First-principles data

According to PBE, monoclinic Ti3HfO8 [P2/m] has an E_f of -3.08 eV/atom. According to r²SCAN, orthorhombic MoWO6 [Imma] has an E_f of -2.19 eV/atom. According to PBE, rhombohedral AlIn4P5 [R3m] has an E_f of -0.29 eV/atom. According to r²SCAN, rhombohedral Co3PtSi4 [R3] has an E_f of -0.41 eV/atom. According to SCAN, orthorhombic In3GaAsBi3 [Pmm2] (remark: doubtful: it includes the strain energy of another functional's geometry) has an E_f of -0.08 eV/atom. At the PET-MAD-S 1.6 (machine-learned potential) level, cubic BiAuAg2 [F-43m] shows an E_f of 0.11 eV/atom. According to WC, orthorhombic MgHg2Se2Te [Immm] has an E_f of -0.50 eV/atom. At the MACE-MPA-0 (machine-learned potential) level, BaSrZrTiO6 [Pmmm] shows an E_f of -3.29 eV/atom.